DFT results

## silica (space group #136), cleavage along the (001) plane, rutile-type structure, cut between atomic planes 1.33 Å apart, with Si and O outermost on both sides
DFT (r2SCAN) results
traction (at a rigid opening of 1.4 Å): 29.4 GPa
traction (at a rigid opening of 1.9 Å): 12.9 GPa
traction (at a rigid opening of 2.6 Å): 4.03 GPa
traction (at a rigid opening of 3.6 Å): 0.78 GPa

## monoclinic zirconia (space group #14), sulfur-for-oxygen substitution, charge +3, spin 1/2, on the O site with 3 Zr at a mean 2.09 Å, about C1 symmetry, nucleus: O with 4 Zr at 2.07 to 2.30 Å, 2.61 Å from the atom with the most spin
hybrid DFT (HSE06) results
remark: this charge is never the stable one
isotropic ¹⁷O hyperfine coupling a: -4.84 MHz
axial ¹⁷O hyperfine coupling b (A∥ = a + 2b): -2.59 MHz
quadrupole coupling eQVzz/h of ¹⁷O: -1.32 MHz
field-gradient asymmetry η: 0.44
net spin on the atom (in its Voronoi cell): 0.015 electrons
net s spin on the atom (in its PAW sphere): 0.001 electrons

## Ni2Al3 (space group P-3m1), V on Al's site, the lowest of the inequivalent sites, rich limits set by the pure elements or spontaneous vacancies, ignoring other compounds
optB86b-vdW on r2SCAN geometries results
remark: not checked against measurements
solution energy (Ni-rich, V from bulk V): 0.66 eV
solution energy (Al-rich, V from bulk V): 1.69 eV

## hydroxylated (-111)-oriented monoclinic HfO2 surface with 2.3 × 10¹⁴ terminal and 2.3 × 10¹⁴ bridging OH per cm², band of the symmetric Hf-O stretch of OH bonded to two Hf (mixed with the antisymmetric Hf-O stretch of O bonded to four Hf; one mode per cell) at the reacting site after the step O-HfCl3* + H2O → O-HfCl2(OH)* + HCl (earlier: HfCl4 binds at O-H and loses Cl as HCl), 1.3 nm² cell
DFT (PBEsol) results
remark: not checked against measurements; the product may have lower forms; less sure, as it couples to atoms that were held; rough, from few k-points
infrared intensity (per cell, summed over both in-plane directions): 310 km/mol